Calculations on a neutral zirconium-on-rhenium antisite in triclinic ZrReSe<sub>4</sub> (P-1, no. 2) (36-atom host supercell) with r2SCAN yield a density of states within about 0.4 eV of the Fermi level of 0.365 states/eV per atom.

Calculations on the (010) surface of SnSeTe (Pnma) (4.0 Å film) with PBEsol yield a mean distance to the nearest neighbour of 2.656 Å, a distance between the film's outermost nuclei of 2.460 Å and a shortest distance between two atoms of 2.614 Å.

Calculations on a calcium substitutional on scandium in monoclinic LiSc<sub>2</sub>RuO<sub>6</sub> (P2<sub>1</sub>/c, no. 14) (1/8 substitution) with r2SCAN (remark: not the ground state) yield a net spin moment of the cell of 11 μB and a largest spin moment on one atom of 1.644 μB.

Calculations on a zinc substitutional on gallium (site 1 of 2) in monoclinic SrGa<sub>4</sub>O<sub>7</sub> (C2/c, no. 15) (1/8 substitution) with HSE06 (remark: doubtful: it includes the strain energy of another functional's geometry) yield a substitution energy of 3.6 eV.

With PBEsol, we obtain for rhombohedral MgMn<sub>2</sub>F<sub>6</sub> (10-11) (R-3, no. 148) (thickness t = 9.2 Å) a net moment of 1.1 μB/atom.

Calculations on cubic ordered Hf<sub>0.5</sub>Ti<sub>0.5</sub>Zn (Fm-3m, no. 225) with r2SCAN yield a lattice constant a of 6.411 Å.

Calculations on a neutral Pd vacancy in Y2PdGa (Fm-3m) (32-atom cell, from the pure elements) with r2SCAN yield a defect formation energy of 1.9 eV.

With PBEsol, we obtain for a film with its surfaces parallel to the (110) planes of CoV (thickness of about 10 Å, with substitution of the outermost Co by Ru) a work function of 4.9 eV.

With PET-OMat-S (machine-learned potential), we obtain for Ni substituting for Cd in zinc-blende CdS (F-43m) (1 in 16) a substitution energy of 1.7 eV.

Calculations on monoclinic Ca<sub>3</sub>Mg<sub>2</sub>Al<sub>7</sub> (100) (C2/m, no. 12) (thickness t = 9.2 Å) with r2SCAN (remark: doubtful) yield a density of states within about 0.2 eV of the Fermi level of 0.420 states/eV per atom.

With r2SCAN, we obtain for tetragonal Ir<sub>4</sub>CuGa<sub>3</sub> (100) (I4/mmm, no. 139) (thickness t = 6.4 Å) a surface energy of 1.9 J/m2.

Calculations on orthorhombic Ca<sub>3</sub>Nb<sub>3</sub>Ir<sub>6</sub>AlZn<sub>2</sub> (F222, no. 22) with r2SCAN yield a density of 9.890 g/cm³, a mean distance to the nearest neighbour of 2.669 Å, a lattice constant a of 5.858 Å, a lattice constant b of 11.15 Å, a lattice constant c of 17.58 Å and a mean distance from Al to its 4 nearest neighbours of 2.526 Å.

With r2SCAN, we obtain for tetragonal TiNi<sub>3</sub>Zn<sub>2</sub> (101) (P4/mmm, no. 123) (thickness t = 10.5 Å) a density of states within about 0.2 eV of the Fermi level of 0.707 states/eV per atom.

Calculations on a palladium substitutional on platinum (next to 1 Al, 7 Pt and 4 Zn) in orthorhombic Pt<sub>5</sub>Zn<sub>2</sub>Al (Pbam, no. 55) (1/20 substitution) with r2SCAN yield a density of states within about 0.4 eV of the Fermi level of 0.349 states/eV per atom.

Calculations on a neutral cadmium monovacancy (site 1 of 2) in rhombohedral ordered Mg<sub>0.5</sub>Cd<sub>0.5</sub>S (R3m, no. 160) (32-atom host supercell) with r2SCAN yield a net spin moment of the cell of 2 μB and a largest spin moment on one atom of 0.403 μB.

With HSE06, we obtain for a neutral copper-on-arsenic antisite in orthorhombic Cu<sub>3</sub>AsSe<sub>4</sub> (Pmn2<sub>1</sub>, no. 31) (32-atom host supercell) a density of states within about 0.4 eV of the Fermi level of 0.305 states/eV per atom.

With BLYP, we obtain for orthorhombic WCrB (Immm, no. 71) a density of states within about 0.2 eV of the Fermi level of 0.503 states/eV per atom.

With r2SCAN, we obtain for Pd substituting for Co (next to 8 Co and 4 Ni) in Co5Ni4 (I4/mmm) (1 in 15) a density of states within about 0.4 eV of the Fermi level of 0.930 states/eV per atom, a spin polarisation near the Fermi level of -71.25 %, a net spin moment of the cell of 34.6 μB and a largest spin moment on one atom of 1.984 μB.

Calculations on a sheet of TaSnS4 (C2/m) (2 layers) with rVV10 (remark: doubtful) yield a work function of 5.8 eV.

With PET-OMat-S (machine-learned potential), we obtain for a germanium substitutional on arsenic in orthorhombic ordered ScAs<sub>0.25</sub>Sb<sub>0.75</sub> (Cmmm, no. 65) (1/4 substitution) a substitution energy of 1.4 eV.

Calculations on a neutral tungsten monovacancy (site 1 of 2) in orthorhombic TaWMoP<sub>3</sub> (Pmm2, no. 25) (48-atom host supercell) with SOGGA yield a density of states within about 0.4 eV of the Fermi level of 0.352 states/eV per atom.

Calculations on cubic double perovskite Ba<sub>2</sub>YNbO<sub>6</sub> (110) (thickness t = 8.9 Å) with AM05 yield an electron affinity of 2.6 eV.

With HSE06, we obtain for a neutral yttrium-on-rhodium antisite (site 2 of 3) in tetragonal Y<sub>4</sub>Rh<sub>3</sub>Bi<sub>8</sub> (P-4m2, no. 115) (30-atom supercell, referenced to the pure elements) (remark: doubtful: it includes the strain energy of another functional's geometry) a defect formation energy of 0.9 eV.

Calculations on NaPS3 (P21/m) with r2SCAN yield a computed widest gap near the Fermi level of 2.387 eV and a computed gap between filled and empty levels of 2.387 eV.